DFT results

| Crystal | Space group | Case | Theory | Remark | Result |
|---|---|---|---|---|---|
| Ga1 In1 O4 Zn1 | R3m, No. 160 | niobium-for-indium substitution, ordered host, 1×10²⁰ defects per cm³ in charge state +2, excluding free-carrier scattering | PBEsol (partly with r²SCAN force constants) + T-matrix and Boltzmann transport | the same calculation in r2SCAN missed its lab check on dopants that give free carriers; the defect's scattering is probably a little low; the change in the bonds probably reaches beyond the atoms calculated; the real, disordered material conducts heat much less well | lattice thermal conductivity at 300 K (perpendicular to c) 20.2 W/(m K); lattice thermal conductivity at 300 K (along c) 15.8 W/(m K) |
| interstitial H near the interface of nitrided SiO2 on the polar faces of 4H-SiC | - | 4.9 Å into the 4H-SiC from interface 1, the Si face, (0001), of 4H-SiC against nitrided SiO2, bonded to 1 C + 1 Si at charge +1, bonded to 2 Si at charge -1 | HSE06 hybrid DFT | one site in one model | net spin moment (charge state 0) 1 μB; intrinsic atomic orbital (IAO) charge of the H atom (charge state 0) 0.01 e; largest Hirshfeld spin of one atom, on H (charge state 0) 0.28 μB |
| rock-salt GaN co-doped with 12.5 at.% Li and 12.5 at.% Nb (cation basis) | - | zero stress, one Ga36Li6Nb6N48 special quasirandom structure (SQS) | r²SCAN+rVV10 | - | volume per cation site 19.26 Å³ |
| 4H-SiC | P63mc | Cd on Si's site, 4H polytype, hexagonal (h) Si site, charge -2, no free-carrier scattering, 1e20 defects/cm³ | r²SCAN + T-matrix and Boltzmann transport | this method missed its lab check on dopants that give free carriers; the defect's scattering is probably a little low | mean phonon-defect scattering rate (2 THz) 1.3 ns⁻¹; mean phonon-defect scattering rate (3 THz) 21 ns⁻¹; mean phonon-defect scattering rate (4 THz) 690 ns⁻¹; mean phonon-defect scattering rate (6 THz) 73 ns⁻¹; mean phonon-defect scattering rate (8 THz) 69 ns⁻¹; mean phonon-defect scattering rate (12 THz) 91 ns⁻¹ |
| removal of one chlorine atom from an isolated SiHClBr molecule to leave SiHBr | - | - | ωB97M-V//ωB97X-D3(BJ) | not checked against measurements | bond dissociation energy at 0 K 3.24 eV |
| free pair of neutral silicon and vanadium atoms | - | for the lowest state found, signed by the polarity of the vanadium end | scalar-relativistic r²SCAN | - | dipole moment (0.45 Å apart) 5.75 D; dipole moment (0.5 Å apart) 5.14 D; dipole moment (0.6 Å apart) 3.16 D; dipole moment (0.7 Å apart) 2.34 D; dipole moment (0.8 Å apart) 2.07 D; dipole moment (0.9 Å apart) 2.31 D |
| a-SiO2 with a surface OH coverage of 4.1 per nm² | - | reaction [C2H3O2]* + Ru(dmpd)2 → dmpd* + [C2H3O2]Ru(dmpd) (Ru(dmpd)2 = bis(2,4-dimethylpentadienyl)ruthenium) at a full inhibitor layer of acetic acid (bound by AcOH + OH* → C2H3O2* + H2O; 3.4 per nm²), less one molecule per cell,, cell footprint 1.45 nm² | ωB97M-V//r²SCAN+rVV10 | not checked against measurements; a higher saddle may lie on the way; a lower path may exist; from a constrained structure, not a true saddle; one patch of a glass that a learned potential made; the slab has a lower form | transition-state energy (relative to the separated reactants) 3.23 eV; activation barrier (from the adsorbed state) 4.08 eV |
| bare Rh(111) | - | C atom (in C6H18N3Si; bonded to 3 H and N; C-N 1.45 Å) of reacted SiH(NMe2)3 (split into C6H18N3Si (on Rh) and H (on Rh)), coverage 1.01 per nm² | r²SCAN+rVV10 | other products may be lower | shortest bond length C-H 1.09 Å; longest bond length C-H 1.10 Å; height above the adsorbate-free surface's top heavy atom 3.6 Å |
| gaseous Si(SiMe3)Cl2⁺ | - | singlet, cation of: dichloro(trimethylsilyl)silicon | ωB97X-D3(BJ) | - | Si-Si distance 2.396 Å; Si-Cl distance (center to ligand) 1.981 Å; Cl-Si-Cl angle (at the central atom) 112 degrees; smallest Cl-Si-Si angle (at the central atom) 123 degrees; largest Cl-Si-Si angle (at the central atom) 124 degrees |
| a-In–Ga–Zn–O with cation ratio In:Ga:Zn = 3:1:1 | - | O atom (neighbours In at 2.05 Å (which has 5 O), In at 2.25 Å (5 O), In at 2.27 Å (5 O), In at 2.32 Å (6 O)), quenched structure 1, no defects | LAK ΔSCF on r²SCAN geometries | not checked against measurements; a learned potential made the glass | core-level O 1s binding-energy shift (relative to its element's mean in the defect-free film) -0.01 eV |
| the gas-phase ion-pair formation e⁻ + Al(O)Me → AlMe⁺ + O⁻ + e⁻ | - | - | r²SCAN-D4//ωB97X-D3(BJ) | not checked against measurements | thermochemical threshold energy at 0 K 11.49 eV |
| Si-doped tetragonal ZrO2 (P42/nmc) with 3.12% of the cation sites substituted | - | zero stress, one Zr31SiO64 special quasirandom structure (SQS) | r2SCAN meta-GGA | not checked against measurements | mean optical permittivity 5.03 |
| amorphous ternary oxide containing indium and zinc in a mole ratio of 1 to 1 | - | Zn atom (bonded to 5 O; 3.98 Å from the defect) at interstitial H (charge -1; as H on metal; nearest metals Zn at 1.8 Å, In at 1.9 Å, Zn at 2.0 Å, Zn at 3.0 Å and In at 3.1 Å) | LAK on r²SCAN geometries | such values missed their lab check; a learned potential made the glass; it may ionize in a larger cell; usually not the lowest form at this charge; the sign means little, as η is near 1 | quadrupole coupling C_Q of ⁶⁷Zn -15.8 MHz |
| TiN(100) (clean surface) | - | reaction MoCl5 → MoCl4* + Cl* at a full inhibitor layer of benzotriazole (bound by benzotriazole → C6H4N3* + ½ H2; 5.0 per nm²), less one molecule per cell,, at a gas pressure of 10 Pa, in a 1.78 nm² simulation cell | transition-state theory on r²SCAN+rVV10 | not checked against measurements; from a constrained structure, not a true saddle; its electronic state is in doubt; the adsorbed precursor is ionized, so this holds only at about one per cell; the rate leaves out the wait in a deeper state, so may be far too fast; the top may be a constrained point on the way into the layer; with estimated vibrations | log10 of the prefactor of the reaction from the adsorbed state in s⁻¹ (400 °C) 12.2; log10 of the rate constant of the reaction from the adsorbed state in s⁻¹ (400 °C) 1.9 |
| monoclinic HfO2 | P21/c | Mg on Hf's site, charge -1, spin 1/2, about C1 symmetry, nucleus: Hf with 7 O at 2.04 to 2.23 Å, 2.23 Å from the atom with the most spin | DD-PBE0 on HSE06 geometries | this charge is never the stable one | net spin on the atom (in its Voronoi cell) -0.011 electrons |
| Pd2Si | P-62m | (10-11) surface, outer planes as cut: Pd/Pd/Si/PdSi at depths of 0.0/0.5/0.7/1.2 Å | r²SCAN+rVV10//rev-vdW-DF2 | not checked against measurements | surface energy (at mid-range chemical potentials) 1.88 J/m2 |
| aqueous cleavage of the B-O bond of [B(OH)2F-OSiH3]⁻ (a cluster model of borosilicate glass) by water | - | 3 further explicit waters, in pure water, dissociative path | r²SCAN-D4/SMD//B3LYP-D4 | this method missed its lab check; the change with temperature is unreliable | log10 of the Eyring rate per bond in s⁻¹ (80 °C, in pure water) 4.3; log10 of the Eyring rate per bond in s⁻¹ (160 °C, in pure water) 4.4 |
| hydrogenated amorphous silicon, with 10% H (modelled as H12Si108) | - | reaction Si-Si + NH3 → Si-NH2 + H-Si of one molecule with one Si-Si bond, at one 2.36 Å bond picked as typical, with the attacked Si bonded to 4 Si, and the leaving Si to 4 Si at angles of 88°, 102° and 111° to the bond, with the molecule beside it, before it reacts | r²SCAN+rVV10 | a learned potential made the glass; other bonds change too | distance from the attacked Si to the leaving Si 2.37 Å; distance from the attacked Si to the molecule's N 3.07 Å; distance from the molecule's N to the transferred H 1.03 Å; distance from the leaving Si to the transferred H 4.36 Å |
| aqueous conversion of [Mg(NH3)(H2O)5]²⁺ (octahedral, singlet) to [Mg(NH3)(H2O)4]²⁺ (trigonal bipyramidal, singlet) | - | water gained or lost referenced to the liquid | r²SCAN-D4/SMD//B3LYP-D4 with no outer waters | not checked against measurements | standard Gibbs energy change at 25 °C 18.3 kJ/mol |
| surface reaction H2_ads → 2 H_ads at the Al/Ni-terminated (110) surface of NiAl | - | - | rev-vdW-DF2 | DFT didn't follow the whole path | H-H distance in the transition state (breaking bond) 1.26 Å; magnitude of the transition state's imaginary frequency (rigid slab) 952 cm-1; net Bader charge on the adsorbate in the transition state -0.26 e; zero-point correction to the forward barrier -0.02 eV |
| gaseous Mo(CO)3(NH3)⁺ | - | doublet, cation of: amminetricarbonylmolybdenum | ωB97X-D3(BJ) | - | zero-point energy 1.729 eV |
| GaF3(01-12) with a single extra GaF3 formula unit | - | reaction Ga(CH3)* + F* + Al(CH3)3(g) → Ga(CH3)2* + AlF(CH3)2(g) at the added Ga atom (originally bonded to 6 F), simulation cell with a 2.01 nm² cross-section parallel to the surface | HSE06-D3(BJ)//r²SCAN+rVV10 | not checked against measurements; a state may be metastable | reaction energy of the ligand's uptake -1.05 eV |
| (C5H5)Al(CH3CH(CH2)CH3)(a) → Al(CH3CH(CH2)CH3)(a) + C5H5(a) over Al/Co-terminated CoAl(110) | - | - | harmonic transition-state theory on r²SCAN+rVV10//rev-vdW-DF2 | the same calculation in rev-vdW-DF2 missed its lab check on barriers; the program warned about an electronic state; the slab's lower magnetic state isn't used | log10 of the forward rate constant in s⁻¹ (200 °C) 7.5; log10 of the forward rate constant in s⁻¹ (300 °C) 8.5; log10 of the forward rate constant in s⁻¹ (400 °C) 9.3 |
| vacancy-compensated Ga-doped Pca2₁ ZrO2, Ga on 6.25% of cation sites and vacancies on 1.56% of O sites | - | (111) layer strained biaxially by 0%, random alloy modelled by a single Zr30Ga2O63 SQS, no domain walls, long axis as 1 and polarization direction as 3, fluorite taken as the nonpolar reference | DFT (PBEsol) | not checked against measurements | elastic constant C44 66 GPa; elastic constant C55 58 GPa; elastic constant C66 94 GPa |
| free pair of neutral gallium and tungsten atoms | - | lowest-energy state found, separate α and β spatial orbitals | scalar-relativistic LDA | unlike r2SCAN's | net number of unpaired spins (1.1 Å apart) 1; net number of unpaired spins (1.8 Å apart) 3 |
| hexagonal GaN | - | calcium-for-gallium substitution | DD-RSH-CAM | a lower state may be missing; this method missed its lab check on levels | emission width at 300 K (electron capture at charge 0) 0.51 eV |
| Ir self-diffusion along the Σ5 (001) twist grain boundary in fcc Ir | - | - | r2SCAN meta-GGA | this method missed its lab check | formation energy of the Ir vacancy 1.12 eV |
| monoclinic (P21/c) ZrO2 with Ba on 6.25% of the cation sites and compensating vacancies on 3.12% of the O sites | - | stress-free, one quasi-random Zr30Ba2O62 cell | DFT (PBEsol) | not checked against measurements | energy relative to the polar Pca21 phase -25.5 meV per formula unit |
| exchange reaction MoF6(g) + AlH(CH3)2(g) → MoHF5(g) + Al(CH3)2F(g) | - | - | ωB97M-V//ωB97X-D3(BJ) | not checked against measurements | transition-state enthalpy at 298 K (relative to the separated reactants, singlet path, step 1 of 2) -3.8 kJ/mol |
| gas-phase reaction SiF3(OMe) → SiF3 + OMe | - | - | a collision-limit estimate on ωB97M-V//PBE0-D3(BJ) | not checked against measurements | log10 of an upper bound on the high-pressure rate constant in s⁻¹ (200 °C) -39.0; log10 of an upper bound on the high-pressure rate constant in s⁻¹ (300 °C) -28.9; log10 of an upper bound on the high-pressure rate constant in s⁻¹ (400 °C) -21.8 |
| magnesium-doped wurtzite ZnO (66.7% of cation sites) | - | (0001) monodomain film, in-plane biaxial strain +2%, a single quasi-random Mg32Zn16O48 configuration | r2SCAN meta-GGA | the same calculation in r2SCAN+rVV10 missed its lab check | piezoelectric constant d33,f of a clamped film (along its normal) 20.80 pm/V |
| an isolated pair of neutral Zn and W atoms | - | lowest electronic state found, relative to the separate atoms | scalar-relativistic CCSD(T) | not checked against measurements; lacks spin-orbit coupling, which matters here | interaction energy (1.8 Å apart) 5.269 eV; interaction energy (2 Å apart) 1.807 eV; interaction energy (2.2 Å apart) 0.245 eV; interaction energy (2.4 Å apart) -0.371 eV |